Calculated properties

ZrO2 (Pca21), interstitial Co, in the growth that favours it most, with chemical potentials relative to the elements of 0 eV for Co
functional: r2SCAN with HSE06 band edges
remark: a lower state may be missing; not checked against measurements
formation energy with Fermi level at valence band top (charge -2): 13.19 eV
formation energy with Fermi level at valence band top (charge -3): 18.03 eV

non-crystalline In-Zn oxide of metal composition In:Zn = 1:1, H atom (neighbours Zn at 1.64 Å (which has 3 O), In at 1.91 Å (4 O); nearest O at 2.90 and 2.96 Å) at an O vacancy holding one H (charge 0; as H on metal; the missing O was bonded to 1 In and 2 Zn; nearest metals Zn at 1.6 Å, In at 2.1 Å, Zn at 2.3 Å, In at 2.9 Å and Zn at 3.4 Å)
functional: LAK on r2SCAN geometries
remark: a learned potential made the glass; this form is never the stable one in HSE06
net s spin on the atom (in its PAW sphere): 0.011 electrons